Computed values

one-shot HSE06 on r2SCAN+rVV10 orbitals and geometries run on free-standing Hf0.5Zr0.5O2 slab (parent phase: monoclinic P21/c, orientation: (111), cation layers: 6), Hf/Zr alternate-plane ordering, clean, 2 Gd-for-Hf substitution and 1 V_O per 49 Å² surface unit cell, dopants in the subsurface cation plane (second from the surface) (remark: not checked against measurements) finished: solution energy (taking up bixbyite Gd2O3 and giving off monoclinic HfO2) = 0.029 eV per Gd